Computed values

compound; case; method; remark; result
amorphous SiO2 with 4.1 OH per nm²; reaction O-H* + RuCp2 → O-Ru(C5H5)* + CpH (RuCp2 = bis(cyclopentadienyl)ruthenium), 1.45 nm² cell, gas at 10 Pa; transition-state theory on optB88-vdW//r2SCAN+rVV10; "r2SCAN+rVV10 missed its lab check on sticking probabilities; one patch of a glass that a learned potential made; the adsorbed and transition states count from slightly different forms of the surface; the reference surface relaxed to a lower form; the slab has a lower form"; "Arrhenius activation energy of the reaction from the adsorbed state (250 °C) 1.34 eV; log10 of the rate constant of the reaction from the adsorbed state in s⁻¹ (250 °C) -1.0"
bare TiN(100); reaction pyrrole → C4H4N* + H* (by C-H scission, on the surface's metal atoms), 1.16 nm² cell, gas at 10 Pa; transition-state theory on optB88-vdW//r2SCAN+rVV10; "r2SCAN+rVV10 missed its lab check on sticking probabilities; with estimated vibrations"; "Arrhenius activation energy of the reaction from the adsorbed state (250 °C) 1.54 eV; log10 of the rate constant of the reaction from the adsorbed state in s⁻¹ (250 °C) -2.1; log10 of the reverse rate constant in s⁻¹ (250 °C) 5.3; log10 of the reaction probability per collision (250 °C) -11.8"
amorphous WO3 with 4.1 OH/nm² (model of the native oxide on W); reaction OH* + BuSH → SBu* + H2O (BuSH = butanethiol), cell footprint 1.46 nm², gas pressure set to 10 Pa; transition-state theory on r2SCAN+rVV10; "this method missed its lab check on sticking probabilities; an upper limit; from a constrained structure, not a true saddle; one patch of a glass that a learned potential made; with estimated vibrations"; "Arrhenius activation energy of the reaction from the adsorbed state (250 °C) 1.39 eV; log10 of the prefactor of the reaction from the adsorbed state in s⁻¹ (250 °C) 12.9; log10 of the rate constant of the reaction from the adsorbed state in s⁻¹ (250 °C) -0.4; log10 of the reaction probability per collision (250 °C) -10.2"
amorphous HfO2 with 6.7 OH per nm²; "reaction [C5H7O2]* + Ru(tmm)(CO)3 → [C5H7O2]Ru(tmm)(CO)2* + CO (Ru(tmm)(CO)3 = tricarbonyl(trimethylenemethane)ruthenium) at a full inhibitor layer of acetylacetone (enol) (bound by Hacac + OH* → C5H7O2* + H2O; 3.3 per nm²), less one molecule per cell,, 1.19 nm² cell, gas at 10 Pa"; transition-state theory on rev-vdW-DF2//r2SCAN+rVV10; "not checked against measurements; an unconfirmed saddle; one patch of a glass that a learned potential made; with estimated vibrations"; "Arrhenius activation energy of the reaction from the adsorbed state (250 °C) 2.28 eV; log10 of the rate constant of the reaction from the adsorbed state in s⁻¹ (250 °C) -8.8; log10 of the reverse rate constant in s⁻¹ (250 °C) 4.9; log10 of the reaction probability per collision (250 °C) -23.4"
bare Cu(111); reaction HfI4 → HfI3* + I*, 0.88 nm² cell, gas at 10 Pa; transition-state theory on rev-vdW-DF2//r2SCAN+rVV10; this method missed its lab check on sticking probabilities; "Arrhenius activation energy of the reaction from the adsorbed state (250 °C) 0.16 eV; log10 of the rate constant of the reaction from the adsorbed state in s⁻¹ (250 °C) 10.8; log10 of the reverse rate constant in s⁻¹ (250 °C) 10.7; log10 of the forward rate per site in s⁻¹, ignoring the reverse reaction (250 °C) 3.9"
amorphous Al2O3 with 7.2 OH per nm²; "reaction Mo(cht)(CO)3 → Mo(cht)(CO)2* + CO (Mo(cht)(CO)3 = tricarbonyl(cycloheptatriene)molybdenum) at a full inhibitor layer of bis(dimethylamino)dimethylsilane (bound by SiMe2(NMe2)2 + H* → SiC4H12N* + C2H7N; 1.8 per nm²), less one molecule per cell,, 1.11 nm² cell, gas at 10 Pa"; transition-state theory on optB88-vdW//r2SCAN+rVV10; "not checked against measurements; one patch of a glass that a learned potential made; the slab has a lower form; with estimated vibrations"; "Arrhenius activation energy of the reaction from the adsorbed state (250 °C) 1.52 eV; log10 of the rate constant of the reaction from the adsorbed state in s⁻¹ (250 °C) -1.5; log10 of the reverse rate constant in s⁻¹ (250 °C) 7.7; log10 of the reaction probability per collision (250 °C) -8.9"
a-Si3N4 surface bearing 4.3 NH2 groups and 4.3 NH groups per nm²; "reaction N-H* + HfCl4 → N-HfCl3* + HCl at a full inhibitor layer of benzenethiol (bound by PhSH + NH2* → C6H5S* + NH3; 3.4 per nm²), less one molecule per cell,, cell footprint 1.16 nm², gas pressure set to 10 Pa"; transition-state theory on ωB97M-V//r2SCAN+rVV10; "not checked against measurements; its edge-sharing tetrahedra may be unusually reactive; one patch of a glass that a learned potential made; the slab has a lower form; with estimated vibrations"; "Arrhenius activation energy of the reaction from the adsorbed state (250 °C) 1.56 eV; log10 of the rate constant of the reaction from the adsorbed state in s⁻¹ (250 °C) -1.9; log10 of the reverse rate constant in s⁻¹ (250 °C) 6.8; Arrhenius activation energy of desorption of the gaseous product (250 °C) 0.40 eV; log10 of the rate constant of desorption of the gaseous product in s⁻¹ (250 °C) 11.9; log10 of the reaction probability per collision (250 °C) -6.2"
a-Ta2O5 slab with 4.7 surface OH per nm²; "reaction O-H* + Ru(tmm)(CO)3 → O-Ru(CO)3(tmm·H)* (Ru(tmm)(CO)3 = tricarbonyl(trimethylenemethane)ruthenium) at a full inhibitor layer of trimethoxy(propyl)silane (bound by Si(nPr)(OMe)3 + H* → SiC5H13O2* + CH4O; 1.6 per nm²), less one molecule per cell,, cell footprint 1.27 nm², gas pressure set to 10 Pa"; transition-state theory on rev-vdW-DF2//r2SCAN+rVV10; "not checked against measurements; one patch of a glass that a learned potential made; the slab has a lower form; with estimated vibrations"; "Arrhenius activation energy of the reaction from the adsorbed state (250 °C) 1.03 eV; log10 of the rate constant of the reaction from the adsorbed state in s⁻¹ (250 °C) 2.9; log10 of the reverse rate constant in s⁻¹ (250 °C) 1.5; log10 of the forward rate per site in s⁻¹, ignoring the reverse reaction (250 °C) -6.0"
Ru (0001), bare; "reaction [C5H6O2]H* + HfCp(NMe2)3 → [C5H6O2]Hf(C5H5)(NMe2)2* + HNMe2 (HfCp(NMe2)3 = (cyclopentadienyl)tris(dimethylamido)hafnium) at a full inhibitor layer of acetylacetone (enol) (bound by Hacac → C5H7O2* + ½ H2; 2.5 per nm²), less one molecule per cell,, cell footprint 1.57 nm², gas pressure set to 10 Pa"; transition-state theory on r2SCAN+rVV10; "not checked against measurements; with estimated vibrations"; "Arrhenius activation energy of the reaction from the adsorbed state (250 °C) 0.10 eV; log10 of the prefactor of the reaction from the adsorbed state in s⁻¹ (250 °C) 8.4; log10 of the rate constant of the reaction from the adsorbed state in s⁻¹ (250 °C) 7.4; log10 of the reverse rate constant in s⁻¹ (250 °C) 9.0; log10 of the reaction probability per collision (250 °C) -1.2"
W (110), bare; "reaction [C2H3O2]* + MoF6 → F* + [C2H3O2]MoF5* at a full inhibitor layer of acetic acid (bound by AcOH → C2H3O2* + ½ H2; 7.4 per nm²), cell footprint 1.48 nm², gas pressure set to 10 Pa"; transition-state theory on rev-vdW-DF2//r2SCAN+rVV10; "not checked against measurements; each molecule is taken to wait as the bound ion; the adsorbed precursor is ionized, so this holds only at about one per cell; with estimated vibrations"; "Arrhenius activation energy of the reaction from the adsorbed state (400 °C) 3.56 eV; log10 of the rate constant of the reaction from the adsorbed state in s⁻¹ (400 °C) -14.7"
Si(100)-(2×1) with Cl-Si-Si-Cl surface dimers (one Cl per dimer atom); reaction SnCl4 → SnCl3* + Cl* (opening one of the surface's Si-Si bonds), cell footprint 1.18 nm², gas pressure set to 10 Pa; transition-state theory on optB88-vdW//r2SCAN+rVV10; "r2SCAN+rVV10 missed its lab check on sticking probabilities; a lower path may exist; its electronic state is in doubt"; "Arrhenius activation energy of the reaction from the adsorbed state (250 °C) 2.01 eV; log10 of the rate constant of the reaction from the adsorbed state in s⁻¹ (250 °C) -6.7; log10 of the reverse rate constant in s⁻¹ (250 °C) 7.8; log10 of the forward rate per site in s⁻¹, ignoring the reverse reaction (250 °C) -15.4"
a-TiO2 slab with 4.1 surface OH per nm²; "reaction [C2H5O]* + Ru(tmm)(CO)3 → [C2H5O]Ru(tmm)(CO)2* + CO (Ru(tmm)(CO)3 = tricarbonyl(trimethylenemethane)ruthenium) at a full inhibitor layer of ethanol (bound by EtOH + OH* → C2H5O* + H2O; 4.1 per nm²), less one molecule per cell,, cell footprint 1.46 nm², gas pressure set to 10 Pa"; transition-state theory on ωB97M-V//r2SCAN+rVV10; "not checked against measurements; an unconfirmed saddle; one patch of a glass that a learned potential made; with estimated vibrations"; "Arrhenius activation energy of the reaction from the adsorbed state (250 °C) 1.51 eV; log10 of the rate constant of the reaction from the adsorbed state in s⁻¹ (250 °C) -2.0; log10 of the reverse rate constant in s⁻¹ (250 °C) 4.7; log10 of the reaction probability per collision (250 °C) -13.8"
Mo (110), bare; "reaction Mo(CO)6 → Mo(CO)5* + CO* at a full inhibitor layer of (dimethylamino)trimethylsilane (bound by SiMe3(NMe2) → SiC5H14N* + ½ H2; 2.0 per nm²), cell footprint 1.54 nm², gas pressure set to 10 Pa"; transition-state theory on rev-vdW-DF2//r2SCAN+rVV10; "not checked against measurements; from a constrained structure, not a true saddle; its electronic state is in doubt; the inhibitors move aside, over an unknown barrier; the rate leaves out the wait in a deeper state, so may be far too fast; the top may be a constrained point on the way into the layer; with estimated vibrations"; "Arrhenius activation energy of the reaction from the adsorbed state (250 °C) 0.74 eV; log10 of the rate constant of the reaction from the adsorbed state in s⁻¹ (250 °C) 3.6"